Calculated properties

Task: estimate the optB86b-vdW result for K2LiBi (Cmcm).
Answer: atomic volume 36.5 Å³ per atom

Task: estimate the HSE06 hybrid DFT result for Fe2WCSn (P4/mmm) (+1% biaxial strain in the (001) plane).
Answer: DOS near E_F (about ±0.2 eV) 0.304 states/eV per atom, spin polarization P close to the Fermi level -78.95 % and largest atomic spin magnetic moment 2.490 Bohr magnetons

Task: estimate the DFT (PBEsol) result for Zr2PdSi2 (Immm) (+2% uniaxial strain along [010]).
Answer: calculated band gap 0.00 eV

Q: What does r2SCAN meta-GGA give for NiFeRh2Zr8 (P4212) (-2.25% biaxial strain in the (001) plane, other dimensions held)?
A: The mean NN distance is 2.707 Å, the shortest Rh–neighbor distance in the first coordination shell is 2.699 Å and the longest Rh bond length in the first coordination shell is 2.880 Å.

Q: What does TASK give for Fe5PdB2 (Immm) (spins ferromagnetic)?
A: The net spin moment is 1.52 Bohr magnetons per atom.

Task: estimate the r2SCAN meta-GGA result for PdPt4 (C2/m) (-0.5% uniaxial strain along [010]).
Answer: atomic volume 15.2 Å³ per atom

Q: What does DFT (PBEsol) give for Hf2CN4 (P-3m1)?
A: The average electron effective mass is 1.08 mₑ.

Q: What does DFT (PBEsol) give for SrPdNiGa5 (Imm2) (+6.75% shear strain between [100] and [001])?
A: The calculated band gap is 0.00 eV.

Q: What does r2SCAN meta-GGA give for GaAl3Ru4V4Nb4 (P-43m)?
A: The density is 7.792 g cm⁻³, the mean NN distance is 2.689 Å, the cell parameter a is 6.222 Å and the average distance from the V site to its 8 nearest neighbors is 2.694 Å.

Task: estimate the rigid-ion Morse (force field) result for tetragonal TiCaO3 (I4/mcm) (-1.5% uniaxial strain along [110]) (remark: without LO-TO splitting).
Answer: ω_max(Γ) 906 1/cm

Q: What does AM05 give for Ni5V (F-43m) (remark: doubtful: it includes the strain energy of another functional's geometry)?
A: The ΔE_f is -0.04 eV/atom.

Task: estimate the DFT (PBEsol) result for double perovskite WNiBa2O6.
Answer: net spin moment 0.20 Bohr magnetons per atom